When Na4Li2CdBr8 (I4/mmm, #139) is calculated with PBE+D3(BJ) (remark: doubtful: it includes the strain energy of another functional's geometry), the mixing energy relative to Na6CdBr8 and Li6CdBr8 in the Fm-3m structure is 20.15 meV/atom.